Calculated properties

When CoPd3 (P4/mmm) is calculated with MEAM (force field), the atomic volume is 13.8 Å³/atom. When InGa6P7 (R3m) ((0001) biaxial strain, ε = +1%) is calculated with HSE, the atomic volume is 21.5 Å³/atom.